Simulation summary

DFT (r2SCAN) run on Mg2Ir3Ge [Cmmm] finished: crystal density = 13.48 g/cm3, decomposition energy ΔEd (compound minus competing phases) = -6 meV/atom, cohesive energy = 5.22 eV per atom, N(EF) = 0.18 per eV per atom
DFT (r2SCAN) run on Hg3Au4 [R-3m, rhombohedral] finished: theoretical energy gap = 0.0 eV
hybrid DFT (HSE06) run on Ba3SiO [R-3c, rhombohedral] finished: magnetic moment per atom = 0.0 μB per atom
r²SCAN+D4 run on ScTeI [Pmmn] finished: minimum VB1–VB2 splitting over states near the VBM = 0.26 eV, minimum eigenvalue of the hole effective-mass tensor = 0.21 m0, largest principal effective mass of holes = 9.97 m0, vertical energy spacing from the valence band edge to the next band below = 0.31 eV, avg. intralayer hole eff. mass = 0.28 m0, splitting between the spin-up and spin-down conduction band minima = 0.00 eV
DFT (r2SCAN) run on OsW [Pmma, orthorhombic], spin-restricted finished: volume per atom = 15 Å³/atom
DFT (r2SCAN) run on Ti2Hf4ScC [P-3m1, trigonal] finished: magnetic moment per atom = 0.0 μB per atom
DFT (r2SCAN) run on K3SbS4 [Cmc21] finished: electronic dielectric constant = 3.60, lowest optical phonon frequency at Γ = 16 cm^-1, ω_max(Γ) with LO–TO splitting = 389 cm^-1, mean polar phonon frequency = 91 cm^-1
DFT (r2SCAN) run on SrGaSn [P3m1] finished: crystal density = 5.30 g/cm3, decomposition energy ΔEd (compound minus competing phases) = 32 meV/atom, cohesive energy = 3.23 eV per atom, N(EF) = 0.37 per eV per atom
r²SCAN+rVV10 run on SnOBr2 [Immm, orthorhombic] finished: conduction-band density of states effective mass = 0.267 m0, electron effective mass in the lightest direction = 0.207 m0, electron effective mass in the heaviest direction = 0.317 m0, interband spacing to the next-higher band at the electron band edge = 4.43 eV, hole density-of-states effective mass = 3.166 m0, minimum eigenvalue of the hole effective-mass tensor = 1.388 m0
hybrid DFT (HSE06) run on AlRbH4 [F-43m, cubic] finished: theoretical Eg^dir = 6.36 eV
r²SCAN+rVV10 run on Hg3TeS2 [Imm2, orthorhombic] finished: E_f = -0.2 eV per atom
DFT (r2SCAN) run on InSr3As3 [Cm, monoclinic] finished: E_f = -1.1 eV per atom
G0W0@r²SCAN run on TiNa2O3 [P21/c, monoclinic], gap: G0W0 finished: theoretical smallest direct gap from G₀W₀, neglecting the electron–hole interaction = 6.43 eV
DFT-PBEsol run on KNaN2O4 [P-1, triclinic] finished: magnetic moment per atom = 0.0 μB per atom
evGW0 from PBE run on rocksalt CsF finished: minimum direct band gap (evGW0) = 9.89 eV
r²SCAN with the coupling to phonons run on 1H-AlCaSi finished: electronic heat capacity coefficient γel (r2SCAN functional) = 4.20 mJ/(mol K²)
DFT (r2SCAN) run on IrZrSi [Pnma, orthorhombic] finished: crystal density = 10.75 g/cm3, decomposition energy ΔEd (compound minus competing phases) = -117 meV/atom, cohesive energy = 7.03 eV per atom, N(EF) = 0.56 per eV per atom
hybrid DFT (HSE06) run on LuCa2LiSe4 [Cmmm, orthorhombic] finished: theoretical energy gap = 2.8 eV
phonons alone in r²SCAN, at 300 K run on HfGeAs [P4/nmm, tetragonal] finished: electron λ_mfp (300 K, r2SCAN) = 8.6 nm
hybrid DFT (HSE06) run on Sb2O2ICl [P-1, triclinic] finished: theoretical Eg^dir = 2.96 eV
phonons alone in PBEsol, at 300 K run on BaAg2Ge2 [I4/mmm] finished: electronic mean free path ℓ at room temperature = 10.1 nm
hybrid DFT (HSE06) run on SnAs2Se4 [R-3m] finished: theoretical energy gap = 0.6 eV
a learned potential, quasi-harmonic to first order, on a structure that the potential relaxed and DFT didn't run on Dy3Hg3Sn2 [Cmcm] finished: MLIP-predicted CLTE at room temperature, averaged over the three axes = 17.0 10⁻⁶/K, Grüneisen γ (300 K, ML potential) = 2.10, (∂P/∂T)_V at room temperature from a machine-learned interatomic potential = 3.51 MPa/K, linear thermal expansion coefficient along the a axis at room temperature from a machine-learning potential = 19.8 10⁻⁶/K, MLIP-predicted axial thermal expansion coefficient αb at room temperature = 20.2 10⁻⁶/K, coefficient of linear thermal expansion parallel to c at room temperature (machine learning force field) = 11.0 10⁻⁶/K
DFT (r2SCAN) run on ZrLiSiAs [P4/nmm, tetragonal] finished: phonon-limited resistivity at room temperature along the most conductive direction (r2SCAN) = 13.05 μΩ-cm, ratio of the largest to the smallest principal resistivity calculated with r2SCAN = 6.43, Ziman resistivity ρe-ph at T = 77 K (r²SCAN) = 1.55 μΩ-cm, temperature coefficient of the phonon-limited resistivity at room temperature in r2SCAN = 0.41 % per K, r2SCAN Drude scattering time τ at room temperature = 23.0 fs, unscreened plasma frequency ωp from the r²SCAN functional = 3.42 eV
r²SCAN, with polar phonons by Feynman's polaron run on SbF5 [I4/m, tetragonal] finished: large-polaron mass m_pol (electrons) = 2.491 m0
r²SCAN, of the electrons alone run on AlNaF4 [Cmcm, orthorhombic] finished: Δn = 0.005, real part of the refractive index = 1.353
r²SCAN+D4 run on PTeBr9 [Ima2, orthorhombic] finished: magnetic moment per atom = 0.0 μB per atom
DFT (r2SCAN) run on CdCuRa2 [Pmmm, orthorhombic] finished: volume per atom = 40 Å³/atom
phonons alone in PBEsol, at 300 K run on PtBa [P63/mmc, hexagonal] finished: electronic mean free path ℓ at room temperature = 19.7 nm
r²SCAN+U run on MoLi2F4 [C2/m, monoclinic] finished: theoretical energy gap = 3.8 eV
linear response in PBEsol run on Sn2In5Ca [I4/mmm, tetragonal] finished: λ = 1.00
DFT (r2SCAN) run on HfTi2Ga4 [I4/mmm] finished: volume per atom = 16 Å³/atom